Simulation summary

Compound; Space group; Case; Functional; Remark; net spin moment [μ_B/atom]
FeN4; P-1; -; DFT-LDA; -; 0.02
GaCu₃Ti₂; P4/mmm, No. 123; cell parameters taken from Ti₂Ru₃Ga; DFT-LDA; -; 0.00
VTiS₄; P2/m, No. 10; -; HISS; -; 0.17
hexagonal perovskite cesium vanadium trichloride; -; -; DFT (PBEsol); not the ground state; 0.48
Pt₄CrV; Pmmm, No. 47; uniaxially strained by -1.5% along [010]; AM05; -; 0.23
MnO (manganese monoxide); F4̄3m, No. 216; -; DFT-LDA; -; 1.93
Ag₄Mg₂EuSr₅; I4/mmm, No. 139; -; DFT (PBEsol); -; 0.61
ZrNb2ReS8; P3m1; -1.6% biaxial strain in the (0001) plane; DFT-LDA; doubtful; 0.00